Calculated properties

Within ωB97M-V with measured sublimation enthalpies, the reaction 1/2 [CoCl2]2(g) + 1/3 B2H6(g) → Co(s) + 2/3 BCl3(g) + H2(g) (remark: this method missed its lab check) is found to have a reaction enthalpy at 298 K of -1.23 eV. the reaction Ni(CH2CHCH2)2(g) → Ni(s) + 2 C2H2(g) + 2 CH3(g) was studied in CCSD(T) with measured sublimation enthalpies, where its reaction enthalpy at 298 K equals 5.97 eV. the reaction 5 Ti(C6H6)2(g) + 2 Si2Cl6(g) + 6 H2(g) → Ti5Si4(s) + 10 C6H6(g) + 12 HCl(g) was studied in ωB97M-V with measured sublimation enthalpies and rev-vdW-DF2's formation energy of the solid (remark: this method missed its lab check), where its reaction enthalpy at 298 K equals -2.58 eV. the reaction Ru(CH2CHCHCH2)(PhEt)(g) + 9 H2(g) → Ru(s) + 7/2 C2H4(g) + 5 CH4(g) (PhEt: ethylbenzene) was studied in CCSD(T) with measured sublimation enthalpies, where its reaction enthalpy at 298 K equals -4.11 eV.